Computed values

Q: What does DFT (PBEsol) give for a neutral missing Fe atom in hexagonal Ni3Fe2Ca [P6/mmm] (calculated in a cell of 36 atoms)?
A: The density of states within about 0.4 eV of the Fermi level is 0.801 states/eV per atom, the spin polarisation near the Fermi level is -54.23 %, the net spin moment of the cell is 39.01 μB and the largest spin moment on one atom is 2.718 μB.